tetragonal CaLa4Ag5 (P4/mmm) was studied in PET-MAD-S 1.6 (machine-learned potential), where its wavenumber of the lowest-lying optical phonon at the Brillouin zone centre (negative if imaginary) equals 25.69 cm-1.
Within SevenNet-0 (machine-learned potential), trigonal HfZrO (P3m1) is found to have a wavenumber of the lowest-lying optical phonon at the Brillouin zone centre (negative if imaginary) of 83.07 cm-1.
cubic TaCoCuAl (F-43m) was studied in GGA-PBEsol, where its wavenumber of the lowest-lying optical phonon at the Brillouin zone centre (negative if imaginary) equals 144.0 cm-1.
tetragonal BaMg2AgSi (I4mm) was studied in PET-OMat-S (machine-learned potential), where its wavenumber of the lowest-lying optical phonon at the Brillouin zone centre (negative if imaginary) equals 85.80 cm-1.
Within PET-MAD-S 1.6 (machine-learned potential), tetragonal Nb4VIr5 (P4/mmm) is found to have a wavenumber of the lowest-lying optical phonon at the Brillouin zone centre (negative if imaginary) of 43.73 cm-1.
Within GGA-PBEsol, AgCuGa4 (P4/mmm) is found to have a wavenumber of the lowest-lying optical phonon at the Brillouin zone centre (negative if imaginary) of 76.02 cm-1.
hexagonal Ta2RuN3 (P-62m) was studied in PET-OMAD-S (machine-learned potential), where its wavenumber of the lowest-lying optical phonon at the Brillouin zone centre (negative if imaginary) equals 74.48 cm-1.
Within PET-MAD-S 1.6 (machine-learned potential), orthorhombic Pt3In2Sb (Cmcm) is found to have a wavenumber of the lowest-lying optical phonon at the Brillouin zone centre (negative if imaginary) of 62.21 cm-1.
Within PET-MAD-S 1.6 (machine-learned potential), trigonal Pt2AuTe3 (P-3m1) is found to have a wavenumber of the lowest-lying optical phonon at the Brillouin zone centre (negative if imaginary) of 44.69 cm-1.
tetragonal LaYSbO2 (I4mm) was studied in GGA-PBEsol, where its wavenumber of the lowest-lying optical phonon at the Brillouin zone centre (negative if imaginary) equals 73.28 cm-1.
orthorhombic In3Ga2As3Sb2 (Imm2) was studied in GGA-PBEsol, where its wavenumber of the lowest-lying optical phonon at the Brillouin zone centre (negative if imaginary) equals 30.40 cm-1.
Within rVV10, rhombohedral Ni2TeSe3 (R-3m) is found to have a wavenumber of the lowest-lying optical phonon at the Brillouin zone centre (negative if imaginary) of 72.86 cm-1.
Ag3SiTe4 (I-42m) was studied in GGA-PBEsol, where its wavenumber of the lowest-lying optical phonon at the Brillouin zone centre (negative if imaginary) equals 31.78 cm-1.
trigonal CsRhSe2 (P-3m1) was studied in GGA-PBEsol, where its wavenumber of the lowest-lying optical phonon at the Brillouin zone centre (negative if imaginary) equals 55.19 cm-1.
Within PET-OMat-S (machine-learned potential), tetragonal NbFeNiGa (I-4m2) is found to have a wavenumber of the lowest-lying optical phonon at the Brillouin zone centre (negative if imaginary) of 138.9 cm-1.
Within PET-OMAD-S+D3(BJ) (machine-learned potential), monoclinic Sn2SSe3 (P2/m) (remark: doubtful: it relaxed to a cell whose proportions differ from the given one's by over 8%) is found to have a wavenumber of the lowest-lying optical phonon at the Brillouin zone centre (negative if imaginary) of 40.13 cm-1.